Computed values

| crystal | system | theory | remark | result |
|---|---|---|---|---|
| uncovered (0001) face of titanium | surface Ti atom (bonded to 9 Ti, and to Cl of the adsorbate; level with the adsorbate-free surface's top heavy atom; one of 5 alike) beside the adsorbed product of the step MoCl5 → MoCl4* + Cl*, surface coverage 0.84 nm⁻² | RPBE ΔSCF on r2SCAN+rVV10 geometries | its lab check passed, but had no case like this; the product may have lower forms | Ti 2p3/2 core-level binding energy (CLBE, Fermi-level reference, aligned to one measured peak) 453.69 eV; Ti 2p3/2 chemical shift referenced to the substrate's own Ti 2p3/2 line -0.05 eV |
| bare, unpassivated (100) TiN | surface Ti atom (bonded to 5 N, and to Al of the adsorbate; 0.1 Å below the adsorbate-free surface's top heavy atom) beside the adsorbed product of the step AlEt3 → AlEt2* + Et*, surface coverage 0.86 nm⁻² | PBEsol ΔSCF on r2SCAN+rVV10 geometries | its lab check passed, but had no case like this; its calibration, in a metal, may not carry over; the product may have lower forms | Ti 2p3/2 core-level binding energy (CLBE, Fermi-level reference, aligned to one measured peak) 454.60 eV |